According to DFT-PBEsol, As2F2O6Ti [P-3m1] (remark: doubtful: it includes the strain energy of another functional's geometry) has an E_form of -1.90 eV atom⁻¹.
According to SevenNet-0+D3(BJ) (machine-learned potential), CaMoO6Sr2 [C2/m] has a Voigt–Reuss–Hill shear modulus of 40.80 GPa, a VRH-averaged elastic modulus E of 109.3 GPa, a VRH Poisson's ratio of 0.339, a longitudinal sound speed in the polycrystalline material of 5.896 km/s, a polycrystalline transverse sound velocity of 2.909 km/s and an elastic Debye temperature θ_D of 403.2 K.